PtGaAlO5 (Pnnm)
functional: r2SCAN
density: 6.26 g/cm³
energy above competing phases: 88 meV/atom
cohesive energy: 5.12 eV/atom

LuCuMn2O4 (P-3m1)
functional: r2SCAN+U
volume: 13.9 Å³/atom